First-principles data

Crystal & Space group & Case & Theory & Remark & Substitution energy [eV] \\
\hline
3R-CuO₂Sc & - & substitutional molybdenum on the scandium site, 1 in every 7 substituted & DFT-PBEsol & - & 5.75 \\
Cd₃SeTe₅Zn₃ & P1, no. 1 & substitutional silver on the cadmium site (site 2 of 3), 1 in every 6 substituted & DFT-PBEsol & - & 1.08 \\
ilmenite-type ZnSnO3 & R-3 & Na substituting for Zn, 1 in 8 & DFT-PBEsol & - & 1.42 \\
Hf₂NiPtSi₂ & R3m, no. 160 & substitutional silver on the platinum site, 1 in every 4 substituted & MS-B86bl & doubtful: it includes the strain energy of another functional's geometry & 3.40 \\